Simulation summary

otherwise adsorbate-free AlAs(110) surface, reaction C2H5* → H* + C2H4(g) (β-hydride elimination; the group's β H atom goes to a surface As atom that is bonded to its site) at two bonded surface atoms (Al-C2H5 and bare As), 1.36 nm² cell | transition-state theory on rev-vdW-DF2//r2SCAN+rVV10 (remark: not checked against measurements; the products lie above the transition state) | log10 of the rate constant of crossing the barrier in s⁻¹ (400 °C) 3.2 | log10 of the rate constant of crossing the barrier in s⁻¹ (550 °C) 4.9 | log10 of the rate constant of crossing the barrier in s⁻¹ (700 °C) 6.1
the gas-phase reaction Al(CH3)2F → Al(CH2)F + CH4 | transition-state theory on PBE0-D3(BJ) with Lindemann falloff (remark: the same calculation in ωB97M-V missed its lab check on main-group rates) | log10 of the rate constant in s⁻¹ (300 °C, in 100 Pa of N2) -17.2
the gas-phase abstraction MoCl5 + H → MoCl4 + HCl | CCSD(T)//ωB97X-D3(BJ) (remark: the same calculation in ωB97M-V missed its lab check on transition metals' reaction enthalpies) | reaction enthalpy at 298 K -253.8 kJ/mol
TiO₂ in the rutile structure with Y on 2 of the Ti sites and Li on 2 of the interstitial sites in 8 formula units, lowest arrangement found, stress-free, space group Ima2 | r2SCAN+rVV10 (remark: not checked against measurements) | mean bond length of Ti 1.918 Å | shortest bond of Ti 1.770 Å | effective coordination number of Ti 4.9 | largest displacement of Ti from its ideal site 0.46 Å | mean bond length of Y 2.240 Å | shortest bond of Y 2.206 Å
isolated neutral Ne–Ga atom pair, lowest electronic state found, spin-unrestricted | scalar-relativistic r2SCAN | net number of unpaired spins (2.8 Å apart) 1
HfO₂ in the antipolar orthorhombic phase, space group Pbca (No. 61), clamped to the polar phase's (101) plane at 0% biaxial strain, in its own lowest orientation | GGA-PBEsol (remark: not checked against measurements) | energy relative to the polar Pca21 film -15.7 meV per formula unit
the reaction Al(N(CH3)2)2F* → Al(N(CH3)2)2* + F* on Al-terminated Al3Ti(110) | rev-vdW-DF2 (remark: this method missed its lab check) | activation barrier from the adsorbed reactant 0.60 eV | energy of the transition state relative to the gas-phase reactant -2.24 eV
gaseous TaCl5(thf), name: pentachloro(tetrahydrofuran)tantalum | binary-encounter-Bethe (BEB) theory on Hartree-Fock orbitals with an ωB97M-V threshold (remark: not checked against measurements; its ionization threshold is unsure; Hartree-Fock's electronic state may differ from DFT's) | electron-impact ionization rate coefficient (Maxwellian electrons, kT = 2 eV) 3.8e-16 m³/s | electron-impact ionization rate coefficient (Maxwellian electrons, kT = 3 eV) 4e-15 m³/s | electron-impact ionization rate coefficient (Maxwellian electrons, kT = 5 eV) 3.2e-14 m³/s | electron-impact ionization rate coefficient (Maxwellian electrons, kT = 10 eV) 1.8e-13 m³/s
4H-CSi [P6₃mc, #186], Fe dopant on a Si site, 4H polytype, hexagonal (h) Si site, charge -1, 5 unpaired electrons, no free-carrier scattering, 1e20 defects/cm³, 300 K, relaxation-time approximation | HSE06 (partly with r2SCAN force constants) + T-matrix and Boltzmann transport (remark: the same calculation in r2SCAN missed its lab check on dopants that give free carriers; the defect's scattering is probably a little low; leaves out scattering by the defect's spin or reorientation) | phonon frequency (below which 50% of the heat is carried) 3.0 THz | phonon mean free path (below which 50% of the heat is carried) 1400 nm
amorphous SiO2 with 4.1 OH per nm², carrying the product of O-H* + MoCp2H2 → O-MoH(C5H5)2* + H2, reaction MoH(C5H5)2* + H2 → MoH2(C5H5)2* + H* (with that H on an atom that held the fragment), 1.45 nm² cell, gas at 10 Pa | transition-state theory on ωB97M-V//r2SCAN+rVV10 (remark: not checked against measurements; a product has no bond to the surface, and might desorb; an approximate top, which may be no true saddle; one patch of a glass that a learned potential made; other bonds change too; the precursor's own reaction is doubtful; the slab has a lower form) | log10 of the reverse rate constant in s⁻¹ (250 °C) 1.0
cubic AlNi [Pm3̄m, #221], Mn on Al's site at the antiphase boundary on (110), with a shift of 1/2[1-11], after sliding sideways from the ideal structure | r²SCAN | magnetic moment of Mn (on the site nearest the fault plane) 3.62 μB | magnetic moment of Mn (far from the fault) 3.66 μB
Mg_Ga near the a-Al₂O₃/a-InGaZnO₄ interface, 2.3 Å into the amorphous InGaZnO4 from interface 1 | TASK (remark: one site in one model; shallow levels aren't counted; includes a wider rearrangement of the stack) | stable charge with the Fermi level at the VBM of amorphous InGaZnO4 1 e | stable charge with the Fermi level at the CBM of amorphous InGaZnO4 -1 e
third intermediate in the aqueous cleavage of the Si-O bond of Si(OSiH3)2F-OSiH3 (a cluster model of SiO2) by water (helped by NH4⁺), 3 further explicit waters, etchant at 1 mol/L, associative path; at this point: adduct | B3LYP-D4/C-PCM | Si-O distance (bond to the leaving group) 1.980 Å
GaP, phosphorus–gallium divacancy, charge +1, spin 1/2, about Cs symmetry, nucleus: Ga with 4 P at 2.35 to 2.38 Å, 2.35 Å from the atom with the most spin | HSE (remark: the isotropic part lacks core polarization) | principal ⁶⁹Ga hyperfine value (smallest in size) -49.4 MHz | principal ⁶⁹Ga hyperfine value (middle in size) -52.5 MHz | principal ⁶⁹Ga hyperfine value (largest in size) -56.0 MHz
wz-AlN:Ca,Hf with 16.7% Ca and 16.7% Hf as percentages of all cation sites, stress-free, one quasi-random Al32Ca8Hf8N48 cell | r2SCAN+rVV10 | static permittivity perpendicular to c (at fixed strain) 9.66 | static permittivity along c (at fixed strain) 12.53
amorphous form of Ga₂O₃, O vacancy (charge +1; the missing O was bonded to 3 Ga; nearest metals Ga at 1.7 Å, Ga at 2.0 Å, Ga at 2.3 Å, Ga at 3.1 Å and Ga at 3.6 Å) | HSE06 on r2SCAN geometries (remark: not checked against measurements; a learned potential made the glass; this form is never the stable one in HSE06) | standard deviation of the whole ESR pattern from In, Ga and H hyperfine splittings 79.0 mT | standard deviation of the whole ESR pattern from In, Ga and H hyperfine splittings (without the nucleus that adds most) 10.7 mT | participation ratio of the spin (as a share of a cell of about 180 atoms) 0.031
AlOF in amorphous form, reaction Al* + 3 F* + 3 Hhfac(g) → Al vacancy + Al(hfac)3(g) + 3 HF(g) at a top Al atom (originally bonded to 4 F and 2 O), in a rebuilt form of the surface, 1.39 nm² cell | HSE06-D3(BJ)//r2SCAN+rVV10 (remark: r2SCAN+rVV10 missed its lab check on which materials etch; one site of one small amorphous model) | overall reaction energy per atom removed 3.81 eV
single Ru adatom at an Al-decorated B step of Ru(0001) (triangular microfacet, Al in every third edge site) | RPBE (remark: the same calculation in r2SCAN+rVV10 missed its lab check on metal adatoms; functionals disagree on its spin; the added element's arrangement is assumed) | adsorption energy at the step's foot, from the free atom (negative if bound) -5.130 eV
amorphous form of In₂O₃, In atom (bonded to 6 O; 3.54 Å from the defect) at an O vacancy holding one H (charge -1; as H on metal; the missing O was bonded to 3 In; nearest metals In at 2.1 Å, In at 2.4 Å, In at 2.5 Å, In at 3.2 Å and In at 3.6 Å) | r²SCAN (remark: such values missed their lab check, which had only other elements; a learned potential made the glass; it may ionize in a larger cell; metals trap two of the electrons, and in HSE06 such forms are almost never as stable as charge +1; includes a lasting rearrangement of the glass) | quadrupole coupling C_Q of ¹¹⁵In 101 MHz | field-gradient asymmetry η 0.37
isolated neutral Fe–Pd atom pair, lowest electronic state found, the interaction energy over the bare nuclei's repulsion | scalar-relativistic r2SCAN (remark: not checked against measurements) | screening function (0.7 Å apart) 0.0225 | screening function (0.8 Å apart) 0.0147 | screening function (0.9 Å apart) 0.00985 | screening function (1 Å apart) 0.00668 | screening function (1.1 Å apart) 0.00454 | screening function (1.2 Å apart) 0.00307
the gas-phase reaction Mo(CO)5(thf) → Mo(CO)4(thf) + CO, thf: tetrahydrofuran | PBE0-D3(BJ) (remark: this method missed its lab check) | bond dissociation enthalpy at 298 K 150.4 kJ/mol | reaction entropy at 298 K and 1 bar 154 J/(mol K)
the reaction cyclo[CH(SiCl2)CHCHCHCH]* → cyclo[CH(SiCl)CHCHCHCH]* + Cl* on Si-terminated MnP-type RhSi(011) (axes b < a < c) | rev-vdW-DF2 (remark: this method missed its lab check) | activation barrier from the adsorbed reactant 0.41 eV
reaction MeCpH* → (MeCp)* + H* on Al/Sc-terminated Al3Sc(111), MeCpH: 1-methylcyclopentadiene | harmonic transition-state theory on rev-vdW-DF2 (remark: this method missed its lab check on barriers) | log10 of the forward rate constant in s⁻¹ (200 °C) 11.3 | log10 of the forward rate constant in s⁻¹ (300 °C) 11.6 | log10 of the forward rate constant in s⁻¹ (400 °C) 11.8 | log10 of the backward rate constant in s⁻¹ (300 °C, per site at unit coverages) 3.4 | log10 of the reaction probability per collision from the gas (300 °C) 0.0
MgO in the B1 (NaCl) phase, (001) film at +2% biaxial strain, space group I4/mmm, pseudocubic axes a ≤ b | GGA-PBEsol (remark: not checked against measurements) | lattice constant a 4.295 Å | lattice constant b 4.295 Å | lattice constant c 4.162 Å | volume per formula unit 19.19 Å³